Simulation summary

isolated Ru adatom at the B-type step of Ru(0001), triangular microfacet, with every third step-edge site occupied by Zn
functional: transition-state theory on RPBE with PBEsol's prefactor
remark: the same calculation in r2SCAN+rVV10 missed its lab check on barriers; functionals disagree on its spin; the added element's arrangement is assumed
rate per path of hopping on the terrace (25 °C): 0.30 s⁻¹
rate per path of hopping on the terrace (100 °C): 130 s⁻¹
rate per path of hopping on the terrace (250 °C): 120000 s⁻¹
rate per path of hopping on the terrace (400 °C): 5.6e+06 s⁻¹

single gold adatom at a close-packed step of Mo(110)
functional: transition-state theory on RPBE with r²SCAN+rVV10's prefactor
remark: the same calculation in r2SCAN+rVV10 missed its lab check on barriers
rate per path of hopping on the terrace (25 °C): 1.8e+09 s⁻¹
rate per path of hopping on the terrace (100 °C): 6.1e+09 s⁻¹
rate per path of hopping on the terrace (250 °C): 2.4e+10 s⁻¹

a single Cu adatom at an A step (with a square microfacet), with Zn in every second site of its edge, of Cu(111)
functional: transition-state theory on RPBE with r²SCAN+rVV10's prefactor
remark: the same calculation in r2SCAN+rVV10 missed its lab check on barriers; the added element's arrangement is assumed; only a scale, as the barrier is under 3 kT
rate per path of hopping on the terrace (25 °C): 2.6e+11 s⁻¹
rate per path of hopping on the terrace (100 °C): 3.9e+11 s⁻¹
rate per path of hopping on the terrace (250 °C): 6.2e+11 s⁻¹
rate per path of hopping on the terrace (400 °C): 8.1e+11 s⁻¹

a single Mo adatom at a close-packed step of Ta(110)
functional: transition-state theory on r²SCAN+rVV10 with PBEsol's prefactor
remark: this method missed its lab check on barriers; the program warned about an electronic state; the slab's magnetism may be an artefact
rate per path of hopping on the terrace (25 °C): 660 s⁻¹
rate per path of hopping on the terrace (100 °C): 55000 s⁻¹
rate per path of hopping on the terrace (250 °C): 8.3e+06 s⁻¹
rate per path of hopping on the terrace (400 °C): 1.4e+08 s⁻¹

one adsorbed Rh atom at an A-type step (square microfacet) of Rh(111) with an alternating Rh–Ag step edge
functional: transition-state theory on r²SCAN+rVV10 with PBEsol's prefactor
remark: this method missed its lab check on barriers; the adatom is metastable, as it's lower once it enters or rearranges the surface; the slab's magnetism may be an artefact; the added element's arrangement is assumed
rate per path of hopping on the terrace (25 °C): 4.5e+07 s⁻¹
rate per path of hopping on the terrace (100 °C): 4.1e+08 s⁻¹
rate per path of hopping on the terrace (250 °C): 4.9e+09 s⁻¹
rate per path of hopping on the terrace (400 °C): 2e+10 s⁻¹

Ru/Ni(111) (single adatom, B step, triangular microfacet)
functional: transition-state theory on r²SCAN+rVV10 with RPBE's prefactor
remark: this method missed its lab check on barriers; the adatom is metastable, as it's lower once it enters or rearranges the surface; only a scale, as the barrier is under 3 kT
rate per path of hopping on the terrace (250 °C): 1.8e+11 s⁻¹
rate per path of hopping on the terrace (400 °C): 3.1e+11 s⁻¹

single palladium adatom at a close-packed step of W(110)
functional: transition-state theory on RPBE with r²SCAN+rVV10's prefactor
remark: the same calculation in r2SCAN+rVV10 missed its lab check on barriers
rate per path of hopping on the terrace (25 °C): 38000 s⁻¹
rate per path of hopping on the terrace (100 °C): 1.2e+06 s⁻¹
rate per path of hopping on the terrace (250 °C): 6.2e+07 s⁻¹
rate per path of hopping on the terrace (400 °C): 5.6e+08 s⁻¹

one adsorbed Ir atom at an A-type step (square microfacet) of Ir(111) with an alternating Ir–Mn step edge
functional: transition-state theory on PBEsol
remark: the same calculation in r2SCAN+rVV10 missed its lab check on barriers; the adatom is metastable, as it's lower once it enters or rearranges the surface; the added element's arrangement is assumed
rate per path of hopping on the terrace (25 °C): 91000 s⁻¹
rate per path of hopping on the terrace (100 °C): 2.9e+06 s⁻¹
rate per path of hopping on the terrace (250 °C): 1.5e+08 s⁻¹
rate per path of hopping on the terrace (400 °C): 1.4e+09 s⁻¹

one adsorbed Al atom at an A-type step (square microfacet) of Al(111) with an alternating Al–Si step edge
functional: transition-state theory on r²SCAN+rVV10
remark: this method missed its lab check on barriers; the adatom is metastable, as it's lower once it enters or rearranges the surface; the added element's arrangement is assumed; only a scale, as the barrier is under 3 kT
rate per path of hopping on the terrace (25 °C): 4.7e+11 s⁻¹
rate per path of hopping on the terrace (100 °C): 7e+11 s⁻¹
rate per path of hopping on the terrace (250 °C): 1.1e+12 s⁻¹
rate per path of hopping on the terrace (400 °C): 1.4e+12 s⁻¹

lone Re adatom at an A-type step edge on the Re(0001) surface
functional: transition-state theory on RPBE with r²SCAN+rVV10's prefactor
remark: the same calculation in r2SCAN+rVV10 missed its lab check on barriers
rate per path of hopping on the terrace (25 °C): 160 s⁻¹
rate per path of hopping on the terrace (100 °C): 18000 s⁻¹
rate per path of hopping on the terrace (250 °C): 4.1e+06 s⁻¹
rate per path of hopping on the terrace (400 °C): 8.3e+07 s⁻¹

Cu/Au(111) (single adatom, B step, triangular microfacet)
functional: transition-state theory on r²SCAN+rVV10
remark: this method missed its lab check on barriers
rate per path of hopping on the terrace (25 °C): 4.3e+10 s⁻¹
rate per path of hopping on the terrace (100 °C): 9.8e+10 s⁻¹

Ru/Pt(111) (single adatom, B step, triangular microfacet)
functional: transition-state theory on RPBE with PBEsol's prefactor
remark: the same calculation in r2SCAN+rVV10 missed its lab check on barriers
rate per path of hopping on the terrace (25 °C): 1e+09 s⁻¹
rate per path of hopping on the terrace (100 °C): 5.1e+09 s⁻¹
rate per path of hopping on the terrace (250 °C): 3.2e+10 s⁻¹
rate per path of hopping on the terrace (400 °C): 8.6e+10 s⁻¹